Computed values

Na2Ti2Ge2O (I4/mmm, #139) (face: (0 0 1)) was studied in r²SCAN, where its relative area of the {001} form in the equilibrium morphology equals 55 %.

GaGe3 (I-42d, #122) (face: (0 0 1)) was studied in r²SCAN+rVV10 (remark: with most of the surface rearranged), where its relative area of the {001} form in the equilibrium morphology equals 4 %.

Zn4PNCl2 (I-42m, #121) (face: (0 0 1)) was studied in r²SCAN+rVV10 (remark: with most of the surface rearranged), where its relative area of the {001} form in the equilibrium morphology equals 28 %.

Within r²SCAN, PrIrGe (P4/nmm, #129) (face: (0 0 1)) is found to have a relative area of the {001} form in the equilibrium morphology of 47 %.

Ir2TlAs2 (I4/mmm) (face: (0 0 1)) was studied in r²SCAN, where its relative area of the {001} form in the equilibrium morphology equals 65 %.

Within r²SCAN+rVV10, MgCdSn2As4 (I-4, #82) is found to have a relative area of the {001} form in the equilibrium morphology of 1 %.

KGaS2 (I-42d) (face: (0 0 1)) was studied in r²SCAN+rVV10, where its relative area of the {001} form in the equilibrium morphology equals 0.0 %.

Within r²SCAN+rVV10, MgHg2ZnTe4 (I-42m, #121) (face: (0 0 1)) is found to have a relative area of the {001} form in the equilibrium morphology of 21 %.

Sr5Pb3F (I4/mcm) was studied in r²SCAN, where its relative area of the {001} form in the equilibrium morphology equals 0.0 %.

Rh2TlAs2 (I4/mmm) (face: (0 0 1)) was studied in PBEsol, where its relative area of the {001} form in the equilibrium morphology equals 72 %.

Within r²SCAN, Li2Ni2B (P4/mbm) (face: (0 0 1)) (remark: with most of the surface rearranged) is found to have a relative area of the {001} form in the equilibrium morphology of 49 %.

Within r²SCAN, K2La2AlNb2O10 (I4/mmm, #139) (face: (0 0 1)) is found to have a relative area of the {001} form in the equilibrium morphology of 70 %.

Within r²SCAN, PrRuSi (P4/nmm, #129) (face: (0 0 1)) is found to have a relative area of the {001} form in the equilibrium morphology of 53 %.

La2SbTe (P4/mmm, #123) (face: (0 0 1)) was studied in r²SCAN+rVV10, where its relative area of the {001} form in the equilibrium morphology equals 33 %.

Within r²SCAN, Ca2NdAg2 (P4/mbm, #127) (face: (0 0 1)) is found to have a relative area of the {001} form in the equilibrium morphology of 10 %.

Be4AsPI2 (I-42m, #121) (face: (0 0 1)) was studied in r²SCAN+rVV10 (remark: with most of the surface rearranged), where its relative area of the {001} form in the equilibrium morphology equals 28 %.

Within r²SCAN+rVV10, CaThGeTe (P4/mmm, #123) (face: (0 0 1)) is found to have a relative area of the {001} form in the equilibrium morphology of 36 %.

Within r²SCAN, Li2CdGeO4 (I-42m) (face: (0 0 1)) is found to have a relative area of the {001} form in the equilibrium morphology of 15 %.

NdOsSi (P4/nmm) (face: (0 0 1)) was studied in r²SCAN+rVV10, where its relative area of the {001} form in the equilibrium morphology equals 48 %.

Within r²SCAN, Na2La2Ti2GeO10 (I4/mmm, #139) (face: (0 0 1)) is found to have a relative area of the {001} form in the equilibrium morphology of 55 %.

Within r²SCAN, Na2CaOs4P4 (I4/mmm, #139) (face: (0 0 1)) is found to have a relative area of the {001} form in the equilibrium morphology of 65 %.

Within r²SCAN, PrSbTe (P4/nmm) (face: (0 0 1)) is found to have a relative area of the {001} form in the equilibrium morphology of 38 %.

Ho5Ir4Si10 (P4/mbm) (face: (0 0 1)) was studied in r²SCAN, where its relative area of the {001} form in the equilibrium morphology equals 0.0 %.

Within r²SCAN, Ti10SiSb5 (I422) (face: (0 0 1)) is found to have a relative area of the {001} form in the equilibrium morphology of 2 %.

NaLiAl2Te4 (I-42m) (face: (0 0 1)) was studied in r²SCAN+rVV10 (remark: with most of the surface rearranged), where its relative area of the {001} form in the equilibrium morphology equals 17 %.

Within r²SCAN, DySF (P4/nmm) (face: (0 0 1)) is found to have a relative area of the {001} form in the equilibrium morphology of 37 %.

MgTa6S3 (I4/mmm, #139) (face: (0 0 1)) was studied in r²SCAN+rVV10, where its relative area of the {001} form in the equilibrium morphology equals 73 %.

SrAg2SiS4 (I-42m) (face: (0 0 1)) was studied in r²SCAN+rVV10, where its relative area of the {001} form in the equilibrium morphology equals 17 %.

Mg3Rh4Hg2H (I4/mmm) (face: (0 0 1)) was studied in r²SCAN, where its relative area of the {001} form in the equilibrium morphology equals 61 %.

LiBaAgSnS4 (I-4, #82) (face: (0 0 1)) was studied in r²SCAN+rVV10, where its relative area of the {001} form in the equilibrium morphology equals 16 %.

Within r²SCAN, Zr10MnSb5 (I422, #97) is found to have a relative area of the {001} form in the equilibrium morphology of 4 %.

Within r²SCAN, alpha-pentatantalum trisilicide (face: (0 0 1)) is found to have a relative area of the {001} form in the equilibrium morphology of 1 %.